| formula | symmetry | case | theory | remark | result |
|---|---|---|---|---|---|
| hexagonal ZnO | #186 | Pm dopant on a Zn site, site 2b at 1/3 2/3 0.17, in the growth that favours it most | r2SCAN with HSE06 band edges | - | energy of defect formation with the Fermi level at the gap centre -0.02 eV |
| cubic MnGa12 (110) surface | #229 | outermost layer 4 Ga, subsurface MnGa2 | r2SCAN | - | vacuum work function 4.18 eV |
| rhombohedral TlBiS2 | #166 | S antisite on the Tl site, in the growth that favours it most | r2SCAN+rVV10 with HSE06 band edges | further charges may be stable | E_f(q = +3, E_F = E_VBM) 1.46 eV; E_f(q = +2, E_F = E_VBM) 1.30 eV; E_f(q = +1, E_F = E_VBM) 0.89 eV; E_f(q = 0, E_F = E_VBM) 1.72 eV |
| Sr0.892Ca0.108O | #225 | random alloy | r2SCAN | - | volume 16.8 A^3/atom |